Simulation summary

## Mg2MnWO6 [P-1]
r2SCAN results
density: 5.69 g/cm^3
formation energy with respect to competing phases: 35 meV/atom
cohesive energy Ec: 5.70 eV per atom

## CuTh2 [I4/mcm]
r²SCAN+rVV10 results
density: 11.67 g/cm^3
formation energy with respect to competing phases: 10 meV/atom
cohesive energy Ec: 5.69 eV per atom
total DOS at the Fermi energy: 1.07 per eV per atom